Simulation summary

We ran HSE06 (partly with r²SCAN force constants) + T-matrix and Boltzmann transport on a Nb atom occupying an In lattice site in zinc blende InAs [F4̄3m] (charge state +1, 1 unpaired electron, free-carrier scattering neglected, defect concentration 1 × 10²⁰ cm⁻³) (remark: the same calculation in r2SCAN missed its lab check on dopants that give free carriers; the defect's scattering is probably a little low; leaves out scattering by the defect's spin or reorientation; from a small supercell, whose images affect the defect strongly) and found that its average phonon-defect scattering rate at 0.5 THz is 0.11 ns⁻¹, its average phonon-defect scattering rate at 1 THz is 3.9 ns⁻¹, its average phonon-defect scattering rate at 1.5 THz is 38 ns⁻¹ and its average phonon-defect scattering rate at 2 THz is 55 ns⁻¹. When wz-CdSe (P6_3mc) with 2.78% I substitution on the Se sublattice, 4.9×10²⁰ cm⁻³ (periodic dopant array, charge state q = 0, cell fixed to the undoped r2SCAN+rVV10 lattice, no SOC) is calculated with r²SCAN (remark: the same calculation in HSE06 missed its lab check), the increase in the optical gap ΔE_g,opt (undoped host, rigid bands, equal electron density) is 1.240 eV, the m*_opt (undoped host, rigid bands, same electron concentration) is 0.333 m₀ and the unscreened plasma energy of the undoped host in the rigid-band approximation at the same electron concentration is 1.42 eV. We ran r²SCAN+rVV10 on the added Zr atom (originally bonded to 6 F) carrying 1 tfac (the surface has 1 F fewer; tfac = trifluoroacetylacetonate) on β-ZrF₄(100) + 1 ZrF₄ unit (1.54 nm² surface cell) and found that its Zr Bader charge is 2.84 e, its overall QTAIM (Bader) charge of the ligands is -0.57 e, its outward atomic displacement of Zr is 0.12 Å, its shortest surface bond of the Zr atom is 2.11 Å and its number of surface atoms still bonded to the Zr atom is 4. We ran transition-state theory with Eckart tunneling on ωB97M-V//ωB97X-D3(BJ) on the gas-phase proton-transfer reaction ZrCl₄ + HBr → ZrBrCl₃ + HCl (remark: this method missed its lab check on rates) and found that its log₁₀ of the rate coefficient in cm³ molecule⁻¹ s⁻¹ at 100 °C in the high-pressure limit is -16.9, its log₁₀ of the rate coefficient in cm³ molecule⁻¹ s⁻¹ at 200 °C in the high-pressure limit is -16.0, its log₁₀ of the rate coefficient in cm³ molecule⁻¹ s⁻¹ at 300 °C in the high-pressure limit is -15.4 and its log₁₀ of the rate coefficient in cm³ molecule⁻¹ s⁻¹ at 400 °C in the high-pressure limit is -14.9. We ran GGA-PBEsol on the band of the Si-O stretch of OH bonded to Si (2 modes per cell) at the reacting site after the step O-HfCl3* + NH3 → O-HfCl2(NH2)* + HCl (earlier: HfCl4 binds at O-H and loses Cl as HCl) on α-cristobalite SiO₂(101) with a single-silanol density of 4.9 nm⁻² (cell area 1.6 nm²) (remark: not checked against measurements; another conformer than in r2SCAN+rVV10; the product may have lower forms) and found that its infrared band strength per cell for out-of-plane polarisation is 36 km/mol. When Al/Mo co-doped orthorhombic Pbcn Hf₀.₅Zr₀.₅O₂ with 12.5% Al and 6.25% Mo on the cation sites (relaxed lattice parameters and positions (zero stress), one Hf₁₃Zr₁₃Al₄Mo₂O₆₄ SQS, no configurational averaging) is calculated with r²SCAN+rVV10 (remark: not checked against measurements), the energy relative to the polar orthorhombic Pca2_1 phase is 2.2 meV per formula unit. When the O-site F dopant in amorphous InGaZnO (In/Ga/Zn = 5/1/6) (site-averaged) is calculated with HSE06 + transition-state theory with r²SCAN prefactors (remark: a learned potential made the glass; not checked against measurements; a lower hop is often missed; one hop doesn't show how mobile it is), the log10 k_hop for F relocating by its lowest-barrier hop, k in s⁻¹, q = +1, 100 °C is -10.9, the log10 k_hop for F relocating by its lowest-barrier hop, k in s⁻¹, q = +1, 250 °C is -4.1 and the log10 k_hop for F relocating by its lowest-barrier hop, k in s⁻¹, q = +1, 400 °C is -0.4. We ran HISS on a normal Si-N bond in the near-interface region of the Si₂N₂O/Si(001) stack (2.2 Å into the amorphous Si2N2O from interface 1, total charge 0, reaction: Si-N + H2 → Si-H + H-N) (remark: one path at one site in one model; the top is that of the reactants' approach, before the bond breaks; not checked against measurements) and found that its E_TS − E(site⁰) − E(H₂, gas) is 1.64 eV. We ran r²SCAN on an O atom (bonded to 4 In; 3.72 Å from the defect) at an O vacancy (charge +2; the missing O was bonded to 3 In; nearest metals In at 2.3 Å, In at 2.7 Å, In at 2.8 Å, Zn at 2.9 Å and Zn at 3.0 Å) in amorphous In-Zn oxide (In:Zn = 2:1) (remark: such values missed their lab check; a learned potential made the glass; includes a lasting rearrangement of the glass) and found that its nuclear quadrupole coupling constant C_Q of ¹⁷O is 2.37 MHz and its quadrupole asymmetry parameter η is 0.73. We ran r²SCAN on an O atom (of a hydroxyl; neighbours In at 2.22 Å (which has 6 O), In at 2.23 Å (6 O); H at 0.968 Å; 0.97 Å from the defect) at interstitial H (charge -1; as a hydroxyl; nearest metals In at 2.5 Å, In at 2.6 Å, In at 2.8 Å, In at 2.9 Å and In at 3.3 Å) in a-In-Zn-O (cation ratio In:Zn = 1:2) (remark: not checked against measurements; a learned potential made the glass; metals trap two of the electrons, and in HSE06 such forms are almost never as stable as charge +1; includes a lasting rearrangement of the glass; without the cell's charged background, about 0.2 eV higher per unit of positive charge; with the core hole its sign may differ) and found that its initial-state chemical shift of the O 1s binding energy from its mean in the defect-free film is 0.72 eV and its O 1s BE shift (initial state only, same atom, defective minus pristine) is 0.87 eV. We ran optB88-vdW on rev-vdW-DF2 geometries on an ordered monolayer of C6H6O (R-OH → RO* + ½ H2, R = phenyl) on clean Ta(110) (molecular coverage 4.35 nm⁻², 2 per periodic cell) (remark: not checked against measurements; noisy by about 0.05 eV) and found that its surface work function prior to functionalisation is 4.98 eV. We ran r²SCAN+rVV10//rev-vdW-DF2 on Si(CH₃)₂ on Pt(111) (remark: the same calculation in rev-vdW-DF2 missed its lab check) and found that its formation energy (gas-phase references: CH₄, SiH₄, H₂) is -1.91 eV. When an O atom (bonded to 1 Ga and 2 Zn at 1.83 to 1.98 Å) in In-Ga-Zn oxide (amorphous, 1:1:4 metal atomic ratio) (defect-free, melt-quenched sample 6) is calculated with HSE06 on r²SCAN geometries (remark: such values missed their lab check; a learned potential made the glass), the nuclear quadrupole coupling constant C_Q of ¹⁷O is 4.96 MHz. We ran RPBE on rhombohedral GeTe [R3m] (polar rhombohedral structure, in biaxial tension in (0001), equal strains in the plane, free along its normal) (remark: past the first instability in r2SCAN) and found that its average biaxial true stress at 15% equibiaxial strain is 7.08 GPa and its average biaxial true stress at 16% equibiaxial strain is 6.91 GPa. When an Os atom occupying a Ga lattice site in beta-Ga₂O₃ [C2/m] (charge +2, spin 3/2, on the Ga site with 6 O at a mean 2.00 Å, about Cs symmetry, nucleus: O with 2 Ga at 1.90 to 2.06 Å and 1 Os at 1.92 Å, 1.92 Å from the atom with the most spin, mean of 2 alike) is calculated with HSE06, the smallest-magnitude principal value of the ¹⁷O hyperfine tensor is -4.15 MHz, the ¹⁷O HFC principal value A_ii (second largest in magnitude) is 5.13 MHz, the ¹⁷O principal hyperfine coupling constant (largest in magnitude) is -16.9 MHz and the core-polarisation term of the isotropic ¹⁷O HFCC is 7.23 MHz. When the intermediate minimum along the reaction coordinate for Si–O scission by H₃PO₄ in the water-solvated SiO₂ model cluster Si(OH)₃-OSiH₃ (4 further explicit waters, etchant at 1 mol/L, associative path; at this point: adduct) is calculated with ωB97M-V/SMD//B3LYP-D4, the Wiberg bond index of the Si–O bond to the leaving group is 0.59, the IAO charge on the central Si atom is 1.87 e and the net atomic charge of the leaving O from IAO population analysis is -1.04 e. We ran rev-vdW-DF2 on OOH(ads) on CO-precovered Rh(111) with a CO areal density of 9.9 × 10^14 cm⁻² (surface cell area 1.01 nm²) (remark: this method missed its lab check on clean surfaces; an adsorbed state may be short-lived; a bond is so stretched that an adsorbate may be little more than its pieces; includes a transfer of charge that depends on the cell, and is probably overstated) and found that its change in adsorption energy relative to the clean surface (positive = weaker binding) is 0.41 eV. When an O atom (bonded to 3 In; 3.50 Å from the defect) at interstitial H (charge +1; as a hydroxyl; nearest metals In at 2.3 Å, Ga at 2.4 Å, Ga at 2.7 Å, In at 3.0 Å and In at 3.2 Å) in a-In-Ga-O (cation ratio In:Ga = 2:1) is calculated with LAK on r²SCAN geometries (remark: such values missed their lab check; a learned potential made the glass), the nuclear quadrupole coupling constant C_Q of ¹⁷O is 5.10 MHz. When Ag in an interstitial position in monoclinic GaAl₇N₈ [Cm] (ordered compound, μ_i set to the pure elements) is calculated with r²SCAN with HSE06 band edges (remark: a lower state may be missing; not checked against measurements), the formation energy with the Fermi level at midgap is 7.65 eV and the most stable charge state with the Fermi level at midgap is 1 e. We ran transition-state theory on r²SCAN+rVV10 on the reaction Si-O + HBr → Si-Br + H-O of one molecule with one Si-O bond in FSG (SiOF) with 7 at.% F (modeled as Si₃₆F₈O₆₈) (site selected as typical, Si–O distance 1.62 Å, first shell of 4 O for the attacked Si and 2 Si for the leaving O, Si–O–Si = 142°) (remark: not checked against measurements; the glass is a bond-switching model; the highest of 2 saddles; no tunnelling or back reaction) and found that its log₁₀ A (pre-exponential factor A in s⁻¹, with zero-point correction, 25 °C) is 12.1, its log10(k/s⁻¹) at 400 °C, with the molecule already next to the bond is -4.8, its reaction rate per bond at 400 °C in equilibrium with a gas reservoir at 1 bar (log10 of the value in s⁻¹) is -8.3, its log₁₀ A (pre-exponential factor A in s⁻¹, with zero-point correction, 400 °C) is 11.7, its log10(k/s⁻¹) at 900 °C, with the molecule already next to the bond is 2.1 and its reaction rate per bond at 900 °C in equilibrium with a gas reservoir at 1 bar (log10 of the value in s⁻¹) is -2.5. When a single Zr dopant replacing a host atom 4.4 Å under the W(110) surface is calculated with rev-vdW-DF2, the perpendicular height of zirconium measured from the outermost atoms of the clean surface is -4.40 Å, the off-site displacement of Zr is 0.02 Å, the nearest Zr–W separation is 2.78 Å, the Bader net atomic charge Q(Zr) is 1.12 e and the maximal displacement magnitude among host atoms is 0.06 Å. We ran LAK on r²SCAN geometries on a Zn atom (neighbours O at 1.87, 1.94 and 2.01 Å; H at 1.63 Å; nearest metal Ga at 3.00 Å; 1.63 Å from the defect) at interstitial H (charge -1; as H on metal; nearest metals Zn at 1.6 Å, Zn at 1.7 Å, Zn at 2.8 Å, Ga at 3.0 Å and Zn at 3.1 Å) in amorphous Ga-Zn oxide (Ga:Zn = 2:1) (remark: such values missed their lab check; a learned potential made the glass; usually not the lowest form at this charge) and found that its ⁶⁷Zn C_Q is -14.2 MHz and its quadrupole asymmetry parameter η is 0.79. We ran G0W0@ωB97X-D3(BJ)//ωB97X-D3(BJ) on gaseous MnCp(CO)(SMe2) (name: carbonyl(cyclopentadienyl)(dimethyl sulfide)manganese) (remark: not checked against measurements) and found that its E_B of occupied level 19 (numbered from the HOMO, degenerate levels grouped) is 14.9 eV, its E_B of occupied level 20 (numbered from the HOMO, degenerate levels grouped) is 15.3 eV, its E_B of occupied level 21 (numbered from the HOMO, degenerate levels grouped) is 15.9 eV, its E_B of occupied level 22 (numbered from the HOMO, degenerate levels grouped) is 17.2 eV, its E_B of occupied level 23 (numbered from the HOMO, degenerate levels grouped) is 17.3 eV and its E_B of occupied level 24 (numbered from the HOMO, degenerate levels grouped) is 17.7 eV. When the etch step (*Ge)(*GeH)GeF2 + F(g) → (*GeH)GeF3 + *Ge• (F• breaking the Ge-Ge back bond; once the site has reacted with 1 HF) on Ge(110), with one H on each top Ge atom (1.36 nm² cell) is calculated with r²SCAN+rVV10, the ZPVE correction to ΔE_rxn (product relative to separated reactants) is 0.05 eV. When the reaction chd* → cyclo[CH2CHCHCHCHCH]* + H* on Ru(0001) precovered with 1.9 (Cp) per nm² (1.59 nm² cell, chd: 1,3-cyclohexadiene) is calculated with harmonic transition-state theory on r²SCAN+rVV10//rev-vdW-DF2 (remark: the same calculation in rev-vdW-DF2 missed its lab check on clean surfaces' barriers; may be too fast, as any rise to the separated fragments isn't counted), the log10(k_1/s⁻¹), forward step, T = 200 °C is 12.9, the log10(k_1/s⁻¹), forward step, T = 300 °C is 12.9 and the log10(k_1/s⁻¹), forward step, T = 400 °C is 13.0. We ran binary-encounter-Bethe (BEB) theory on G0W0 levels//ωB97X-D3(BJ) on gaseous W(CO)3(N2) (name: tricarbonyl(dinitrogen)tungsten) (remark: not checked against measurements) and found that its ⟨σ_ion v⟩ for Maxwellian electrons at kT_e = 2 eV is 1.2e-15 m³/s, its ⟨σ_ion v⟩ for Maxwellian electrons at kT_e = 3 eV is 6.6e-15 m³/s, its ⟨σ_ion v⟩ for Maxwellian electrons at kT_e = 5 eV is 3.2e-14 m³/s and its ⟨σ_ion v⟩ for Maxwellian electrons at kT_e = 10 eV is 1.4e-13 m³/s. When a Na atom occupying a Mg lattice site adjacent to a Ti atom occupying a Mg lattice site in rock salt MgO (charge -1, spin 1, about C2v symmetry, nucleus: Ti with 6 O at 2.13 to 2.20 Å, part of the defect and with the most spin) is calculated with DD-PBE0 on HSE06 geometries (remark: transition-metal guests' couplings missed their lab check; much of the isotropic part may be the PAW potential's error; the orbital term is left out, and may be large), the ⁴⁷Ti isotropic hyperfine coupling constant is 41.1 MHz. We ran r²SCAN with HSE06 band edges on Ba on Al's site in Ga3AlP4 [P-43m] (an ordered alloy) (remark: this method missed its lab check on levels) and found that its zero-phonon line energy E_ZPL for capture of an electron by the defect with charge 0 is 1.27 eV, its lattice reorganization energy λ (e⁻ capture, initial q = 0) is 0.30 eV, its average phonon energy for electron capture in charge state 0 is 19 meV, its lower-bound Huang-Rhys factor for capture of an electron by the defect with charge 0 is 15.5, its classical NMP barrier (e⁻ capture, initial charge state 0) is 0.78 eV and its free-to-bound emission linewidth at 300 K (electron capture in charge state 0) is 0.30 eV. We ran LAK on r²SCAN geometries on an O atom (neighbours Zn at 1.88 Å (which has 4 O), In at 2.07 Å (4 O), In at 2.18 Å (5 O); 3.01 Å from the defect) at an O vacancy with one H 2.6 Å away (charge 0; as H on metal; the missing O was bonded to 4 In; the metals nearest to the vacant site are In at 2.1 Å, In at 2.2 Å, In at 2.6 Å, In at 2.7 Å and Ga at 3.6 Å) in InGaZnO₄ (amorphous, low density, 5.53 g/cm³) (remark: not checked against measurements; a learned potential made the glass; this form is never the stable one in HSE06) and found that its contact hyperfine parameter for O-17 is -28.9 MHz, its smallest-magnitude principal value of the ¹⁷O hyperfine tensor is -18.3 MHz, its intermediate-magnitude principal component of the oxygen-17 hyperfine interaction is -18.7 MHz and its principal ¹⁷O hyperfine coupling constant of largest magnitude is -49.7 MHz. We ran r²SCAN on a Zn atom (neighbours O at 1.94, 1.96, 2.00 and 2.09 Å; nearest metal Ga at 2.86 Å; 4.67 Å from the defect) at an O vacancy with one H 2.4 Å away (charge 0; as H on metal; the missing O was bonded to 1 Ga and 3 Zn; the metals nearest to the vacant site are Ga at 1.7 Å, Zn at 2.1 Å, Zn at 2.1 Å, Zn at 2.5 Å and Ga at 3.2 Å) in a-Ga-Zn-O (cation ratio Ga:Zn = 1:5) (remark: a learned potential made the glass; this form is never the stable one in HSE06) and found that its local s spin magnetization inside the PAW sphere is 0.001 electrons, its p-projected spin density integrated over the atomic PAW sphere is 0.001 electrons and its local d spin magnetization in the PAW sphere is 0.002 electrons. When a Zn atom occupying a Hf lattice site in HfZrO₄ [Pc] (total magnetic moment 1 μB for q = -1 and 0 μB for q = -2) is calculated with HISS (remark: one charge is never the lowest (negative U); the host also self-traps holes; such values missed their lab check), the vertical photoluminescence energy for hole capture at charge -2 is 0.13 eV and the vertical optical ionization energy, hole to the valence band, initial charge state -1 is 3.15 eV. When a lone aluminum adatom at an A step on Al(111) whose edge has indium in every second site is calculated with r²SCAN+rVV10 (remark: the adatom is metastable, as it's lower once it enters or rearranges the surface; the added element's arrangement is assumed), the relative energy of the lower-edge step site (terrace = 0) is -0.621 eV.